Calculated properties

Calculations on the reaction C4H10N* + H2 → BuNH2 + H* at a full inhibitor layer of butylamine (bound by BuNH2 → C4H10N* + ½ H2; 5.6 per nm²) on bare TiN(100) (1.78 nm² cell, gas at 10 Pa) with transition-state theory on r2SCAN+rVV10 (remark: this method missed its lab check on layers' densities and losses; with estimated vibrations) yield a lg(A/s⁻¹) for the forward reaction of the adsorbed reactant, T = 250 °C of 12.1 and a decadic logarithm of the rate coefficient in s⁻¹ for reaction out of the adsorbed state at 250 °C of 9.7.
With transition-state theory on r2SCAN+rVV10, we obtain for the reaction O-H* + HfCl4 → O-HfCl3* + HCl at a full inhibitor layer of aniline (bound by aniline + NH2* → C6H6N* + NH3; 3.8 per nm²) on amino-functionalized HfO2(001) (monoclinic phase, μ-NH2 coverage 3.8/nm², μ-OH coverage 3.8/nm²) (1.06 nm² periodic slab, gas held at 10 Pa) (remark: not checked against measurements; from a constrained structure, not a true saddle; the slab has a lower form; the true top may be higher; with estimated vibrations) a lg(A/s⁻¹) for the forward reaction of the adsorbed reactant, T = 250 °C of 13.1 and a decadic logarithm of the rate coefficient in s⁻¹ for reaction out of the adsorbed state at 250 °C of -8.8.
With transition-state theory on r2SCAN+rVV10, we obtain for the reaction Ru(tmm)(CO)3 → Ru(tmm)(CO)2* + CO* (Ru(tmm)(CO)3 = tricarbonyl(trimethylenemethane)ruthenium) at a full inhibitor layer of butanethiol (bound by BuSH → C4H9S* + ½ H2; 6.1 per nm²) on clean W(110) surface (1.48 nm² periodic slab, gas held at 10 Pa) (remark: not checked against measurements; from a constrained structure, not a true saddle; the inhibitors move aside, over an unknown barrier; the top may be a constrained point on the way into the layer; with estimated vibrations) a lg(A/s⁻¹) for the forward reaction of the adsorbed reactant, T = 250 °C of 10.3 and a decadic logarithm of the rate coefficient in s⁻¹ for reaction out of the adsorbed state at 250 °C of -44.7.
Calculations on the reaction Ru(tmm)(CO)3 → Ru(tmm)(CO)2* + CO* (Ru(tmm)(CO)3 = tricarbonyl(trimethylenemethane)ruthenium) at a full inhibitor layer of methanesulfonic acid (bound by MeSO3H → CH3SO3* + ½ H2; 5.4 per nm²) on clean Cu(111) surface (1.48 nm² periodic slab, gas held at 10 Pa) with transition-state theory on r2SCAN+rVV10 (remark: not checked against measurements; a higher saddle may lie on the way; a surface atom is drawn up, over an unknown barrier; an unconfirmed saddle; the inhibitors move aside, over an unknown barrier; the reference layer relaxed to a lower form; with estimated vibrations) yield a lg(A/s⁻¹) for the forward reaction of the adsorbed reactant, T = 250 °C of 12.6 and a decadic logarithm of the rate coefficient in s⁻¹ for reaction out of the adsorbed state at 250 °C of -7.4.
With transition-state theory on r2SCAN+rVV10, we obtain for the reaction O-H* + Ru(tmm)(CO)3 → O-Ru(CO)3(tmm·H)* (Ru(tmm)(CO)3 = tricarbonyl(trimethylenemethane)ruthenium) at a full inhibitor layer of benzoic acid (bound by PhCOOH + OH* → C7H5O2* + H2O; 3.4 per nm²), less one molecule per cell, on amorphous SiO2 surface with an OH density of 4.1 nm⁻² (1.45 nm² periodic slab, gas held at 10 Pa) (remark: not checked against measurements; one patch of a glass that a learned potential made; the slab has a lower form; with estimated vibrations) a lg(A/s⁻¹) for the forward reaction of the adsorbed reactant, T = 250 °C of 11.9 and a decadic logarithm of the rate coefficient in s⁻¹ for reaction out of the adsorbed state at 250 °C of -6.3.
Calculations on the reaction MoF6 → MoF4* + F* + F* at a full inhibitor layer of butylphosphonic acid (bound by BuPO3H2 → PC4H10O3* + ½ H2; 5.9 per nm²), less one molecule per cell, on clean Mo(110) surface (1.54 nm² periodic slab, gas held at 10 Pa) with transition-state theory on r2SCAN+rVV10 (remark: not checked against measurements; each molecule is taken to wait as the bound ion; from a constrained structure, not a true saddle; its electronic state is in doubt; other bonds change too; the adsorbed precursor is ionized, so this holds only at about one per cell; the reference layer relaxed to a lower form; the top may be a constrained point on the way into the layer; with estimated vibrations) yield a lg(A/s⁻¹) for the forward reaction of the adsorbed reactant, T = 400 °C of 12.7 and a decadic logarithm of the rate coefficient in s⁻¹ for reaction out of the adsorbed state at 400 °C of -7.0.
Calculations on the reaction Rh(acac)3 → Rh(acac)2* + acac* (Rh(acac)3 = tris(acetylacetonato)rhodium) at a full inhibitor layer of aniline (bound by aniline → C6H6N* + ½ H2; 1.9 per nm²) on clean Ru(0001) surface (1.57 nm² periodic slab, gas held at 10 Pa) with transition-state theory on r2SCAN+rVV10 (remark: not checked against measurements; with estimated vibrations) yield a lg(A/s⁻¹) for the forward reaction of the adsorbed reactant, T = 250 °C of 9.1 and a decadic logarithm of the rate coefficient in s⁻¹ for reaction out of the adsorbed state at 250 °C of -9.9.